According to HSE06 on r²SCAN+rVV10 geometries, a slab model of the orthorhombic Pca21 ZrO₂ (001) surface (free-standing, 6 cation layers) (polar axis c, with 2 H2O taken up on each face and 1 × (H⁺ taken off on the positive face and H⁺ added on the negative face) per 27 Å² cell) (remark: not checked against measurements) has a surface energy (mean of both faces, relative to the crystal and free H2O at 0 K) of -0.1 J/m², an energy relative to the bulk monoclinic (P21/c) phase and free H2O at 0 K of 33.3 meV per cation and an energy of the crystal that it was cut from relative to the bulk monoclinic (P21/c) phase of 62.7 meV per cation.
According to rev-vdW-DF2, one titanium atom incorporated on the nickel sublattice of NiSi at 3.3 Å below the Ni/Si-terminated (010) face (axes b < a < c) has a height of Ti above the clean surface's top atoms of -3.19 Å, a displacement of Ti from the lattice site of 0.28 Å, a distance from Ti to the nearest Si of 2.44 Å, a distance from Ti to the nearest Ni of 2.59 Å, a Bader charge of Ti of 1.10 e and a largest displacement of a host atom of 0.36 Å.
According to transition-state theory on optB88-vdW//r²SCAN+rVV10, the reaction N-H* + Ru(EtCp)2 → N-Ru(EtCp)* + EtCpH (Ru(EtCp)2 = bis(ethylcyclopentadienyl)ruthenium) at a full inhibitor layer of methanesulfonic acid (bound by MeSO3H + NH2* → CH3SO3* + NH3; 3.4 per nm²), less one molecule per cell, on a-Si₃N₄ with 4.3 NH₂/nm² and 4.3 NH/nm² (1.16 nm² cell, gas at 10 Pa) (remark: not checked against measurements; a spectator ligand has slipped on or left its metal; an unconfirmed saddle; its edge-sharing tetrahedra may be unusually reactive; one patch of a glass that a learned potential made; the slab has a lower form; with estimated vibrations) has a Arrhenius activation energy of the reaction from the adsorbed state (250 °C) of 3.10 eV, a log10 of the rate constant of the reaction from the adsorbed state in s⁻¹ (250 °C) of -16.9, a log10 of the reverse rate constant in s⁻¹ (250 °C) of 1.6 and a log10 of the reaction probability per collision (250 °C) of -25.4.
According to LAK, Ga₇Pt₃ (Im-3m) (r2SCAN structure) has a product ρλ of resistivity and mean free path (constant mean free path) of 17.9 ×10⁻¹⁶ Ω m².